First-principles data

Calculations on a (110) slab of Na-Cu-Cd-Ga compound NaCu₄Cd₂Ga₅ (P4/mbm) with DFT-r2SCAN yield a WF of 3.81 eV.